First-principles data

Formula	Space group	System	Functional	Remark	Result
MoCuO4	C2/c, #15	-	r²SCAN+rVV10	-	density 5.343 g/cm³; mean distance to the nearest neighbour 1.823 Å; lattice constant a 6.476 Å; lattice constant b 12.37 Å; lattice constant c 4.727 Å; β of the conventional cell 132.8 °
LiAuSe	Cmcm	-	DFT (r2SCAN)	-	hole mass (harmonic mean over directions) 0.425 m_e
GaB3N2P2	-	2D slab, -1% uniaxial strain in its plane, at right angles to a shortest lattice vector	hybrid DFT (HSE06)	doubtful	ionization energy 5.83 eV
Ba3GeTe4	P4/mmm, #123	-	TASK	doubtful	hole mass (harmonic mean over directions) 0.286 m_e
AgCuCdSiTe4	I-4	+0.8% biaxial strain in the (001) plane	DFT (r2SCAN)	-	energy relative to the unstrained cell 0.609 meV/atom; mean in-plane stress, positive in tension 0.419 GPa
Ni3FeB4	Pmm2, #25	-	MACE-MPA-0 (machine-learned potential)	-	lowest optical phonon at the zone centre (negative if imaginary) 144.5 cm⁻¹
Fe5Pt4	I4/mmm	spins ferromagnetic	TM	-	density of states within about 0.4 eV of the Fermi level 0.902 states/eV per atom; spin polarisation near the Fermi level -45.44 %; largest spin moment on one atom 2.850 μB
CaPt2AlSi	P4/nmm	-	DFT (r2SCAN)	-	elastic constant C33 200.0 GPa; elastic constant C44 56.37 GPa; Poisson's ratio (Hill average) 0.417; longitudinal speed of sound in a polycrystal 4.183 km/s; transverse speed of sound in a polycrystal 1.581 km/s; elastic Debye temperature 204.1 K